Computed values

A (10-10) slab of Al2Ru3Ti (P-3m1) (11.1 Å thick film) was studied in AM05, where its DOS within ~0.2 eV of EF equals 0.657 states/eV per atom.
Within r2SCAN meta-GGA, a (100) slab of ZnPt2SrGe (I-4m2) (10.8 Å thick film) is found to have a DOS within ~0.2 eV of EF of 0.438 states/eV per atom.
Within HSE06 hybrid DFT, Se substituting for Mg (Se_Mg) in MgC2 (P42/mnm) (1/16 substitution) is found to have a substitutional energy of 5.19 eV.
Within r2SCAN meta-GGA, a (010) slab of Au2Pd2Ca7 (Imm2) (22.9 Å thick film) is found to have a surface energy γ of 0.74 J/m^2.
A (001) slab of MoNaF6 (Fm-3m) (8.4 Å thick film) was studied in SOGGA, where its largest on-site spin moment equals 0.820 μ_B.
AuCo3Sb12 (R-3) was studied in HSE06 hybrid DFT, where its DOS within ~0.4 eV of EF equals 0.314 states/eV per atom.
Within WC, Ga substituting for Ta (Ga_Ta) in α-Ta2C (P-3m1) (16.7% Ga-doped) is found to have a DOS within ~0.4 eV of EF of 0.388 states/eV per atom.
A (10-10) slab of AlCo2Si2 (P-3m1) (10.1 Å thick film) was studied in SevenNet-l3i5 (machine-learned potential), where its surface energy γ equals 1.97 J/m^2.
Neutral interstitial He (He_i) in Zn3Cu2Sc3 (P-62m) (supercell of 24 atoms) was studied in HSE06 hybrid DFT, where its DOS within ~0.4 eV of EF equals 0.536 states/eV per atom.
P substituting for Te (P_Te) (site 4 of 4) in MoNbTa2Te8 (Imm2) (12.5% P-doped) was studied in SOGGA11 (remark: doubtful: the cells may differ in a second way, such as a distortion that only some of them made, so their differences needn't come from the stated change), where its DOS within ~0.4 eV of EF equals 0.561 states/eV per atom.
Within TPSS, Ru substituting for Sr (17-fold site) in beta-Sr2SiO4 (P21/c) (1 in 8) (remark: doubtful: it includes the strain energy of another functional's geometry) is found to have a substitutional energy of 8.82 eV.
HfKTe2 (R3m) was studied in PET-OMat-S (machine-learned potential), where its mean atomic volume equals 31.6 Å³ per atom.
A neutral Al monovacancy (V_Al) (next to 2 Ag and 10 Al) in Al4CuAg2 (Imm2) (35-atom supercell, referenced to the pure elements) was studied in rev-vdW-DF2 (remark: doubtful: it includes the strain energy of another functional's geometry), where its defect formation energy equals 0.30 eV.
Within PET-MAD-S 1.6 (machine-learned potential), Ta3TiV4Si4 (I4mm) is found to have a polycrystalline shear modulus in the Voigt-Reuss-Hill approximation of 59.39 GPa, a Young's modulus (Voigt–Reuss–Hill average) of 160.2 GPa, a highest Γ-point phonon frequency of the simulation cell of 429.7 cm⁻¹, a ΔE_mix vs. P4/nmm TaVSi and P4/nmm TiVSi of -4.394 meV per atom, a Poisson's ratio (Voigt–Reuss–Hill average) of 0.349 and a longitudinal sound speed in the polycrystalline material of 5.428 km s⁻¹.
Within SOGGA, a neutral Ta monovacancy (v_Ta) in TaVO4 (I-4m2) (supercell of 30 atoms) is found to have a DOS within ~0.4 eV of EF of 0.331 states/eV per atom, a spin polarization P close to the Fermi level of 83.56 %, a total spin moment per cell of 4.999 μ_B and a largest on-site spin moment of 1.740 μ_B.
A neutral H monovacancy (V_H) (2-fold site) in Ti2Ca2BaH14 (I4/mmm) (supercell of 38 atoms) was studied in HSE06 hybrid DFT, where its mean radial shift ⟨Δr⟩ of the defect's first neighbours (negative if inward) equals 0.061 Å and its maximum atomic displacement in the host lattice equals 1.922 Å.
Within r2SCAN meta-GGA, As substituting for O (As_O) in rock salt CdO (1/16 substitution) is found to have a DOS within ~0.4 eV of EF of 0.229 states/eV per atom.
ZnCo4Hf5 (P4/mmm) was studied in DFT (PBEsol) (remark: without LO-TO splitting), where its ω_max(Γ) equals 187 cm⁻¹.
Within r²SCAN+D3(BJ), an ultrathin sheet of MoSTe (Pmmn) (1-layer) is found to have an EA of 4.04 eV.
PbZn3Se4 (Pm-3m) was studied in HISS, where its theoretical E_gap equals 0.00 eV.
TiLiCsF6 (P312) was studied in MS-B86bl, where its hole effective mass mh* harmonically averaged over directions equals 2.816 m0.
Within AM05, Re substituting for Nb in Nb3Al2C (P4132) (1 in 12) (remark: doubtful: it includes the strain energy of another functional's geometry) is found to have a substitutional energy of 0.98 eV.
A neutral W monovacancy (V_W) (site 2 of 2) in ordered TaW0.75Mo0.25 (Pmmm) (32-atom supercell, referenced to the pure elements) was studied in r2SCAN meta-GGA, where its defect formation energy equals 3.38 eV.
A film, in (001) orientation, of CoSe2 (slab thickness of about 10 Å) was studied in DFT-LDA, where its DOS within ~0.2 eV of EF equals 0.779 states/eV per atom.